First-principles data

Crystal & Symmetry & Functional & Reflectance (450 nm) [%] & Reflectance (550 nm) [%] & Reflectance (633 nm) [%] & Reflectance (650 nm) [%] \\
\hline
GaCu$_{2}$Ca$_{5}$ & I4/mcm, No. 140 & r2SCAN & 62 & 64 & 65 & 65 \\
ordered Pd$_{7}$In$_{0.5}$Ga$_{0.5}$ & P4/mmm, No. 123 & r2SCAN & 60 & 65 & 69 & 69 \\
AgTe2 & P63/mmc & r2SCAN+rVV10 & 23 & 47 & 55 & 54 \\
CoNi2Cu & P4/mmm & r2SCAN & 59 & 66 & 72 & 72 \\
NbSnTiO$_{6}$ & P$\bar{3}$1c, No. 163 & r2SCAN+U & 11 & 9 & 9 & 9 \\
AuNiSc$_{2}$ & Fm$\bar{3}$m, No. 225 & r2SCAN & 37 & 40 & 40 & 40 \\
AuNiLa$_{2}$C & P4/mmm, No. 123 & r2SCAN & 47 & 54 & 52 & 51 \\
Al$_{2}$GaPd$_{2}$ & P$\bar{3}$m1, No. 164 & r2SCAN & 45 & 54 & 60 & 61 \\
BaSrCuSi3 & Fmmm & r2SCAN & 40 & 39 & 36 & 36 \\
InY$_{2}$Si$_{2}$ & Pbam, No. 55 & r2SCAN & 51 & 54 & 55 & 55 \\
CaIr2Al2 & P4/mbm & r2SCAN & 40 & 42 & 50 & 51 \\
ZnAu$_{4}$Sr & C2/m, No. 12 & r2SCAN & 59 & 72 & 72 & 73 \\
ZnPd$_{6}$Sb & P4/mmm, No. 123 & r2SCAN & 62 & 60 & 65 & 65 \\
SrCuSn & P-6m2 & r2SCAN & 34 & 49 & 54 & 56 \\
Sc3TiIn4 & P4/mmm & r2SCAN & 47 & 47 & 47 & 48 \\
SnHf$_{4}$MgC$_{2}$ & P$\bar{6}$m2, No. 187 & r2SCAN & 42 & 47 & 58 & 59 \\
Cu$_{4}$Mg$_{3}$ & I4/mmm, No. 139 & r2SCAN & 73 & 69 & 66 & 65 \\
SnCuNiSc & F$\bar{4}$3m, No. 216 & r2SCAN & 43 & 46 & 56 & 55 \\
Zn$_{8}$Au$_{3}$Ca$_{3}$ & Immm, No. 71 & r2SCAN & 63 & 66 & 70 & 70 \\
In$_{2}$Pd$_{9}$Ta & P4/mmm, No. 123 & r2SCAN & 58 & 69 & 65 & 65 \\
Ca7Mg3 & C2/m & r2SCAN & 60 & 72 & 75 & 75 \\
Ga$_{2}$In$_{6}$Sr & P4/mmm, No. 123 & r2SCAN & 76 & 79 & 80 & 80 \\
LaBa$_{2}$Te$_{3}$ & P$\bar{3}$m1, No. 164 & r2SCAN+rVV10 & 22 & 16 & 9 & 8 \\
Zn$_{13}$Yb & Fm$\bar{3}$c, No. 226 & r2SCAN & 72 & 71 & 67 & 67 \\
BaSrPdAu & F-43m & r2SCAN & 53 & 47 & 49 & 49 \\
NdRh3Si2 & P6/mmm & r2SCAN & 41 & 64 & 62 & 62 \\
GaTaZr & Ima2, No. 46 & r2SCAN & 52 & 51 & 52 & 53 \\
AlZnLa & Ima2, No. 46 & r2SCAN & 62 & 58 & 57 & 57 \\
BiY$_{3}$Sb$_{2}$ & P$\bar{3}$m1, No. 164 & r2SCAN+rVV10 & 39 & 40 & 41 & 40 \\
Zn$_{4}$PtRh$_{3}$ & R$\bar{3}$m, No. 166 & r2SCAN & 50 & 54 & 52 & 52 \\
GaTiRu$_{2}$ & P4/mmm, No. 123 & r2SCAN & 57 & 54 & 50 & 49 \\
Sn$_{4}$Pd$_{2}$Ir$_{2}$La$_{3}$ & Immm, No. 71 & r2SCAN & 42 & 43 & 45 & 45 \\